DFT results

1. CsNaH2 (space group P4/nmm): r²SCAN in-plane (ab) hole effective mass 1.0 m_e